Si(NHSiH3)2(NH2)-NH2 + H2O reaction in aqueous solution (Si–N cleavage, silicon nitride cluster model), 3 further explicit waters, in pure water, associative path
functional: ωB97M-V/C-PCM//B3LYP-D4
remark: this method missed its lab check
reactant-complex free energy at 25 °C, referenced to the free reactants: 19.5 kJ mol⁻¹
free energy of the Si–O bond-forming transition state TS1 relative to the isolated reactants at 25 °C: 85.0 kJ mol⁻¹
Gibbs free energy of the intermediate (adduct) relative to the separated reactants at 25 °C: -3.3 kJ mol⁻¹
Gibbs free energy change ΔG on going from the separated reactants to the second TS (Si–N scission) at 25 °C: -1.6 kJ mol⁻¹
Gibbs free energy of the product complex relative to the separated reactants at 25 °C: -36.0 kJ mol⁻¹

the aqueous cleavage of the Si-N bond of Si(NH2)2(OH)-NHSiH3 (a cluster model of silicon nitride) by water (helped by H2SO4), 3 further explicit waters, etchant at 1 mol/L, its parts already together, associative path
functional: ωB97M-V/C-PCM//B3LYP-D4
remark: this method missed its lab check
reactant-complex free energy at 25 °C, referenced to the free reactants: -25.0 kJ mol⁻¹
free energy of the Si–O bond-forming transition state TS1 relative to the isolated reactants at 25 °C: -22.4 kJ mol⁻¹
ΔG of the first intermediate (adduct) vs. separated reactants at 25 °C: -47.8 kJ mol⁻¹
G_rel of intermediate 2 (adduct, 25 °C, reference: reactants at infinite separation): -87.0 kJ mol⁻¹
G_rel of the 3rd TS (H transfer, T = 25 °C, zero at separated reactants): -41.8 kJ mol⁻¹
G(INT3, adduct) − G(separated reactants) at 25 °C: -64.1 kJ mol⁻¹

Ge-H oxidation of GeH3-H by HO2⁻(aq), 3 further explicit waters, etchant at 1 mol/L, one-step oxidation
functional: r2SCAN-D4/SMD//B3LYP-D4
remark: this method missed its lab check
reactant-complex free energy at 25 °C, referenced to the free reactants: 18.5 kJ mol⁻¹
Gibbs energy of the transition state relative to the separated reactants (Ge-O forms, H-O forms, Ge-H breaks, O-O breaks and H transfer, 25 °C): 85.6 kJ/mol
Gibbs free energy of the product complex relative to the separated reactants at 25 °C: -341.6 kJ mol⁻¹

aqueous oxidation of the Si-Si bond of SiH(OH)-SiH2 in the ring SiH(OH)(SiH2)4 (a cluster model of amorphous silicon) by peracetic acid, 3 further explicit waters, etchant at 1 mol/L, multistep oxidation
functional: r2SCAN-D4/SMD//B3LYP-D4
remark: this method missed its lab check
reactant-complex free energy at 25 °C, referenced to the free reactants: 14.5 kJ mol⁻¹
free energy of the Si–O bond-forming transition state TS1 relative to the isolated reactants at 25 °C: 68.7 kJ mol⁻¹
Gibbs free energy of the intermediate (adduct) relative to the separated reactants at 25 °C: 53.0 kJ mol⁻¹
free energy of the second transition state (formation of the Si-O bond with cleavage of the Si-Si and O-O bonds) with respect to the isolated reactants at 25 °C: 40.8 kJ mol⁻¹
Gibbs free energy of the product complex relative to the separated reactants at 25 °C: -495.7 kJ mol⁻¹

Si-Si dimer bond cleavage by aqueous OH⁻ at SiH-Si in the H-terminated nine-atom Si(100) cage cluster model of silicon, 3 further explicit waters, etchant at 1 mol/L, associative path
functional: r2SCAN-D4/SMD//B3LYP-D4
remark: this method missed its lab check
reactant-complex free energy at 25 °C, referenced to the free reactants: 30.6 kJ mol⁻¹
free energy of the Si–O bond-forming transition state TS1 relative to the isolated reactants at 25 °C: 48.5 kJ mol⁻¹
ΔG of the first intermediate (adduct) vs. separated reactants at 25 °C: 32.3 kJ mol⁻¹
G(TS2) − G(separated reactants) for the Si–Si bond-breaking step at 25 °C: 44.2 kJ mol⁻¹
G(INT2) − G(separated reactants) at 25 °C (bond broken, new group on the center): 7.4 kJ mol⁻¹
G_rel of the 3rd TS (H transfer, T = 25 °C, zero at separated reactants): 4.9 kJ mol⁻¹

cleavage of the Si–N bond by aqueous HF2⁻ in the Si(NH2)3-NHBH2 cluster model of SiBN, 3 further explicit waters, etchant at 1 mol/L, associative path
functional: ωB97M-V/SMD//B3LYP-D4
remark: this method missed its lab check
reactant-complex free energy at 25 °C, referenced to the free reactants: 23.5 kJ mol⁻¹
free energy of the Si–F bond-forming transition state TS1 relative to the isolated reactants at 25 °C: 28.2 kJ mol⁻¹
ΔG of the first intermediate (adduct) vs. separated reactants at 25 °C: -20.1 kJ mol⁻¹
G_rel of the 2nd TS (H transfer, 25 °C, reference: reactants at infinite separation): 68.7 kJ mol⁻¹
G_rel of intermediate 2 (adduct, 25 °C, reference: reactants at infinite separation): 47.0 kJ mol⁻¹
Gibbs free energy of TS3 (Si-N bond cleavage and H transfer) relative to the separated reactants at 25 °C: 60.2 kJ mol⁻¹

aqueous cleavage of the Si-O bond of SiH(OSiH3)2-OSiH3 (a cluster model of hydrogen silsesquioxane) by acid hydrolysis with H3O⁺, 3 further explicit waters, etchant at 1 mol/L, associative path
functional: r2SCAN-D4/SMD//B3LYP-D4
remark: this method missed its lab check; probably too high, as the hydronium must stay beside the bond
reactant-complex free energy at 25 °C, referenced to the free reactants: 42.6 kJ mol⁻¹
free energy of TS1 (Si–O formation with H transfer) relative to the isolated reactants at 25 °C: 85.5 kJ mol⁻¹
ΔG of the first intermediate (adduct) vs. separated reactants at 25 °C: 80.7 kJ mol⁻¹
G_rel of intermediate 2 (adduct, 25 °C, reference: reactants at infinite separation): 82.4 kJ mol⁻¹
ΔG‡ of the second TS (Si–O scission with H transfer, 25 °C) measured from the separated reactants: 86.0 kJ mol⁻¹
Gibbs free energy of the product complex relative to the separated reactants at 25 °C: 52.4 kJ mol⁻¹

aqueous cleavage of the Hf-O bond of Hf(OH)3-OAl(OH)2(H2O) (a cluster model of doped or mixed HfO2) by HF2⁻, 3 further explicit waters, etchant at 1 mol/L, a path on which the metal first binds the new group
functional: r2SCAN-D4/SMD//B3LYP-D4
remark: this method missed its lab check; includes the metal's uptake of water; the metal may hold too few waters; forms with a further bridge, which can be much lower, were left out
reactant-complex free energy at 25 °C, referenced to the free reactants: -73.9 kJ mol⁻¹
free energy of the Hf–F bond-forming transition state TS1 relative to the isolated reactants at 25 °C: -37.7 kJ mol⁻¹
ΔG(INT1) at 25 °C relative to separated reactants (scissile bond intact, incoming non-water ligand coordinated to the metal): -114.2 kJ mol⁻¹
Gibbs energy of the Hf–F bond-forming transition state (TS2) at 25 °C measured from the reactants at infinite separation: -60.8 kJ mol⁻¹
relative free energy of the bond-intact second intermediate bearing a new non-aqua ligand on the metal (25 °C, sum of isolated reactants set to zero): -139.7 kJ mol⁻¹
Gibbs free energy change from the isolated reactants to transition state 3 (hafnium–oxygen bond scission) at 25 °C: -89.3 kJ mol⁻¹

aqueous cleavage of the Si-O bond of Si(OH)-O at a bridgehead of the cage Si(OSiH2O)3SiH (a cluster model of SiO2) by HF, 3 further explicit waters, etchant at 1 mol/L, associative path
functional: PBE0-D3(BJ)/SMD//B3LYP-D4
remark: this method missed its lab check
reactant-complex free energy at 25 °C, referenced to the free reactants: 23.7 kJ mol⁻¹
free energy of TS1 (Si–F formation with H transfer) relative to the isolated reactants at 25 °C: 61.9 kJ mol⁻¹
Gibbs free energy of the intermediate (adduct) relative to the separated reactants at 25 °C: 50.7 kJ mol⁻¹
Gibbs free energy of the product complex relative to the separated reactants at 25 °C: -1.3 kJ mol⁻¹

aqueous Si-O scission with HF as the etching species (Si(OSiH3)F2-OSiH3 cluster for SiO2), 2 further explicit waters, etchant at 1 mol/L, associative path
functional: PBE0-D3(BJ)/SMD//B3LYP-D4
remark: this method missed its lab check
reactant-complex free energy at 25 °C, referenced to the free reactants: 29.5 kJ mol⁻¹
free energy of TS1 (Si–F formation with H transfer) relative to the isolated reactants at 25 °C: 46.3 kJ mol⁻¹
ΔG of the first intermediate (adduct) vs. separated reactants at 25 °C: 40.3 kJ mol⁻¹
G_rel of intermediate 2 (adduct, 25 °C, reference: reactants at infinite separation): 37.8 kJ mol⁻¹
Gibbs free energy of the product complex relative to the separated reactants at 25 °C: 46.2 kJ mol⁻¹

the aqueous cleavage of the Si-N bond of Si(NHSiH3)2(OH)-NHSiH3 (a cluster model of silicon nitride) by HF with H3PO4, 3 further explicit waters, etchant at 1 mol/L, its parts already together, associative path
functional: ωB97M-V/SMD//B3LYP-D4
remark: this method missed its lab check
reactant-complex free energy at 25 °C, referenced to the free reactants: 30.9 kJ mol⁻¹
free energy of the Si–O bond-forming transition state TS1 relative to the isolated reactants at 25 °C: 45.4 kJ mol⁻¹
ΔG of the first intermediate (adduct) vs. separated reactants at 25 °C: 16.0 kJ mol⁻¹
G_rel of the 2nd TS (H transfer, 25 °C, reference: reactants at infinite separation): 31.2 kJ mol⁻¹
G_rel of intermediate 2 (adduct, 25 °C, reference: reactants at infinite separation): 23.6 kJ mol⁻¹
Gibbs free energy of the third transition state (Si–F bond formation with 2 H transfers) relative to the separated reactants at 25 °C: 33.9 kJ mol⁻¹

aqueous cleavage of the Si-Si bond of Si(OSiH3)(SiH3)(OH)-SiH3 (a cluster model of silicon with oxygen) by HF2⁻, 3 further explicit waters, etchant at 1 mol/L, associative path
functional: r2SCAN-D4/SMD//B3LYP-D4
remark: this method missed its lab check
reactant-complex free energy at 25 °C, referenced to the free reactants: 14.8 kJ mol⁻¹
ΔG‡(TS1) relative to separated reactants (Si–F formation + 2 H transfers, 25 °C): 30.6 kJ mol⁻¹
ΔG of the first intermediate (adduct) vs. separated reactants at 25 °C: 27.5 kJ mol⁻¹
G(TS2) − G(separated reactants) for the Si–Si bond-breaking step at 25 °C: 48.4 kJ mol⁻¹
G(INT2) − G(separated reactants) at 25 °C (bond broken, new group on the center): 30.7 kJ mol⁻¹
G_rel of the 3rd TS (H transfer, T = 25 °C, zero at separated reactants): 30.9 kJ mol⁻¹

breaking of the Si-N bond by HF2⁻(aq) in SiN_x modeled as the cluster Si(NH2)2F-NHSiH3, 4 further explicit waters, etchant at 1 mol/L, associative path
functional: ωB97M-V/SMD//B3LYP-D4
remark: this method missed its lab check
reactant-complex free energy at 25 °C, referenced to the free reactants: 21.8 kJ mol⁻¹
free energy of TS1 (Si–F formation with H transfer) relative to the isolated reactants at 25 °C: 34.7 kJ mol⁻¹
ΔG of the first intermediate (adduct) vs. separated reactants at 25 °C: 6.7 kJ mol⁻¹
G_rel of the 2nd TS (H transfer, 25 °C, reference: reactants at infinite separation): 11.4 kJ mol⁻¹
G_rel of intermediate 2 (adduct, 25 °C, reference: reactants at infinite separation): -31.1 kJ mol⁻¹
TS3 free energy referenced to the free reactants (Si-F bond making, 25 °C): 12.1 kJ mol⁻¹

H2O2 oxidation of the Ge–Ge linkage of GeH2(OH)-GeH3 (a molecular model of germanium) in water, 3 further explicit waters, etchant at 1 mol/L, multistep oxidation
functional: LC-ωPBE-D3(BJ)/SMD//B3LYP-D4
remark: this method missed its lab check
reactant-complex free energy at 25 °C, referenced to the free reactants: 21.9 kJ mol⁻¹
Gibbs free energy of the intermediate (adduct) relative to the separated reactants at 25 °C: 96.7 kJ mol⁻¹
free energy of the second transition state (formation of the Ge-O bond with cleavage of the Ge-Ge and O-O bonds) with respect to the isolated reactants at 25 °C: 171.2 kJ mol⁻¹
Gibbs free energy of the product complex relative to the separated reactants at 25 °C: -351.4 kJ mol⁻¹

oxidation of the SiGe model compound Ge(SiH3)(OH)2–H at the Ge–H bond with HO2⁻ in aqueous solution, 3 further explicit waters, etchant at 1 mol/L, one-step oxidation
functional: LC-ωPBE-D3(BJ)/SMD//B3LYP-D4
remark: this method missed its lab check
reactant-complex free energy at 25 °C, referenced to the free reactants: 14.7 kJ mol⁻¹
Gibbs free energy of the transition state (Ge–O and H–O formation, Ge–H and O–O cleavage) relative to the separated reactants at 25 °C: 126.6 kJ mol⁻¹
Gibbs free energy of the product complex relative to the separated reactants at 25 °C: -367.7 kJ mol⁻¹

Si-O bond breaking by HF2⁻ (aqueous, SiO_xN_y cluster model Si(NHSiH3)(OSiH3)(OH)-OSiH3), 3 further explicit waters, etchant at 1 mol/L, associative path
functional: PBE0-D3(BJ)/SMD//B3LYP-D4
remark: this method missed its lab check
reactant-complex free energy at 25 °C, referenced to the free reactants: 14.4 kJ mol⁻¹
free energy of the Si–F bond-forming transition state TS1 relative to the isolated reactants at 25 °C: 48.9 kJ mol⁻¹
ΔG of the first intermediate (adduct) vs. separated reactants at 25 °C: 37.0 kJ mol⁻¹
G_rel of intermediate 2 (adduct, 25 °C, reference: reactants at infinite separation): 38.1 kJ mol⁻¹
Gibbs free energy change from the isolated reactants to transition state 3 (silicon–oxygen bond scission) at 25 °C: 50.0 kJ mol⁻¹
Gibbs free energy of the product complex relative to the separated reactants at 25 °C: 15.3 kJ mol⁻¹

the aqueous cleavage of the Si-Si bond of Si(OH)3-SiH3 (a cluster model of silicon) by OH⁻, 4 further explicit waters, etchant at 1 mol/L, associative path
functional: r2SCAN-D4/SMD//B3LYP-D4
remark: this method missed its lab check
reactant-complex free energy at 25 °C, referenced to the free reactants: -27.4 kJ mol⁻¹
free energy of the Si–O bond-forming transition state TS1 relative to the isolated reactants at 25 °C: 28.2 kJ mol⁻¹
Gibbs free energy of the intermediate (adduct) relative to the separated reactants at 25 °C: 10.9 kJ mol⁻¹
ΔG‡ measured from the separated reactants at 25 °C (TS2: Si–Si scission and H transfer): 23.7 kJ mol⁻¹
Gibbs free energy of the product complex relative to the separated reactants at 25 °C: -120.3 kJ mol⁻¹

the aqueous cleavage of the Si-C bond of Si(OSiH3)3-CH3 (a cluster model of a low-k organosilicate) by F⁻, 3 further explicit waters, etchant at 1 mol/L, associative path
functional: LC-ωPBE-D3(BJ)/SMD//B3LYP-D4
remark: this method missed its lab check
reactant-complex free energy at 25 °C, referenced to the free reactants: 46.7 kJ mol⁻¹
free energy of the Si–F bond-forming transition state TS1 relative to the isolated reactants at 25 °C: 67.6 kJ mol⁻¹
Gibbs free energy of the intermediate (adduct) relative to the separated reactants at 25 °C: 57.3 kJ mol⁻¹
Gibbs energy of the second transition state relative to the separated reactants (Si-O forms, Si-C breaks and H transfer, 25 °C): 199.8 kJ/mol
Gibbs free energy of the product complex relative to the separated reactants at 25 °C: -46.7 kJ mol⁻¹

the aqueous cleavage of the Si-O bond of Si(OSiH3)2(OCH3)-OSiH3 (a cluster model of SiO2) by acid hydrolysis with H3O⁺, 3 further explicit waters, etchant at 1 mol/L, associative path
functional: PBE0-D3(BJ)/SMD//B3LYP-D4
remark: this method missed its lab check; probably too high, as the hydronium must stay beside the bond
reactant-complex free energy at 25 °C, referenced to the free reactants: 27.9 kJ mol⁻¹
ΔG‡(TS1) relative to separated reactants (Si–O formation + 2 H transfers, 25 °C): 89.2 kJ mol⁻¹
ΔG of the first intermediate (adduct) vs. separated reactants at 25 °C: 88.6 kJ mol⁻¹
G_rel of intermediate 2 (adduct, 25 °C, reference: reactants at infinite separation): 84.8 kJ mol⁻¹
Gibbs free energy change ΔG on going from the separated reactants to the second TS (Si–O scission) at 25 °C: 87.1 kJ mol⁻¹
Gibbs free energy of the product complex relative to the separated reactants at 25 °C: 43.7 kJ mol⁻¹

Si-N bond breaking by H2O (HF-assisted, aqueous, Si3N4 cluster model Si(NH2)2(OH)-NHSiH3), 3 further explicit waters, etchant at 1 mol/L, associative path
functional: LC-ωPBE-D3(BJ)/SMD//B3LYP-D4
remark: this method missed its lab check
reactant-complex free energy at 25 °C, referenced to the free reactants: -3.2 kJ mol⁻¹
free energy of the Si–O bond-forming transition state TS1 relative to the isolated reactants at 25 °C: 18.2 kJ mol⁻¹
ΔG of the first intermediate (adduct) vs. separated reactants at 25 °C: 0.0 kJ mol⁻¹
G_rel of intermediate 2 (adduct, 25 °C, reference: reactants at infinite separation): -11.8 kJ mol⁻¹
G_rel of the 3rd TS (2 H transfers, T = 25 °C, separated reactants as reference): 14.4 kJ mol⁻¹
G(INT3, adduct) − G(separated reactants) at 25 °C: -35.7 kJ mol⁻¹

H3O⁺-promoted hydrolysis of the Si–N bond of the Si3N4 model cluster Si(NH2)3-NHSi(OH)3 in water, 3 further explicit waters, etchant at 1 mol/L, associative path
functional: LC-ωPBE-D3(BJ)/SMD//B3LYP-D4
remark: this method missed its lab check
reactant-complex free energy at 25 °C, referenced to the free reactants: -21.4 kJ mol⁻¹
free energy of the Si–O bond-forming transition state TS1 relative to the isolated reactants at 25 °C: -2.6 kJ mol⁻¹
ΔG of the first intermediate (adduct) vs. separated reactants at 25 °C: -18.0 kJ mol⁻¹
G_rel of intermediate 2 (adduct, 25 °C, reference: reactants at infinite separation): -6.6 kJ mol⁻¹
G_rel of the 3rd TS (2 H transfers, T = 25 °C, separated reactants as reference): -5.2 kJ mol⁻¹
G(INT3, adduct) − G(separated reactants) at 25 °C: -83.0 kJ mol⁻¹

Si–Si bond cleavage in the silicon cluster model SiH(SiH3)2-SiH3 by HF2⁻ in the presence of NH4⁺ in aqueous solution, 3 further explicit waters, etchant at 1 mol/L, its parts already together, associative path
functional: LC-ωPBE-D3(BJ)/SMD//B3LYP-D4
remark: this method missed its lab check
reactant-complex free energy at 25 °C, referenced to the free reactants: 25.8 kJ mol⁻¹
free energy of the Si–F bond-forming transition state TS1 relative to the isolated reactants at 25 °C: 90.9 kJ mol⁻¹
Gibbs free energy of the intermediate (adduct) relative to the separated reactants at 25 °C: 77.9 kJ mol⁻¹
TS2 free energy relative to the sum of the isolated reactants (Si-Si breaking, transfer of 2 H, T = 25 °C): 134.2 kJ mol⁻¹
Gibbs free energy of the product complex relative to the separated reactants at 25 °C: -28.7 kJ mol⁻¹

the aqueous cleavage of the Si-N bond of Si(OPO(OH)2)(OH)2-NHSiH3 (a cluster model of nitride in phosphoric acid) by F⁻, 3 further explicit waters, etchant at 1 mol/L, associative path
functional: PBE0-D3(BJ)/SMD//B3LYP-D4
remark: this method missed its lab check
reactant-complex free energy at 25 °C, referenced to the free reactants: -41.0 kJ mol⁻¹
free energy of TS1 (Si–F formation with H transfer) relative to the isolated reactants at 25 °C: -4.7 kJ mol⁻¹
ΔG of the first intermediate (adduct) vs. separated reactants at 25 °C: -39.6 kJ mol⁻¹
free energy of the second transition state (2 hydrogen transfers) with respect to the isolated reactants at 25 °C: -8.1 kJ mol⁻¹
G_rel of intermediate 2 (adduct, 25 °C, reference: reactants at infinite separation): -44.3 kJ mol⁻¹
Gibbs free energy change from the isolated reactants to transition state 3 (silicon–nitrogen bond scission) at 25 °C: -32.6 kJ mol⁻¹

aqueous cleavage of the As-O bond of As(OH)2-OAs(OH)2 (a cluster model of the native oxide of a III-V compound of As) by HF with H3O⁺, 3 further explicit waters, etchant at 1 mol/L, its parts already together, direct path with no adduct
functional: PBE0-D3(BJ)/SMD//B3LYP-D4
remark: this method missed its lab check
reactant-complex free energy at 25 °C, referenced to the free reactants: 11.3 kJ mol⁻¹
free-energy barrier from the separated reactants at 25 °C for forming As–F and breaking As–O with 2 H transfers: 53.4 kJ mol⁻¹
Gibbs free energy of the product complex relative to the separated reactants at 25 °C: -0.4 kJ mol⁻¹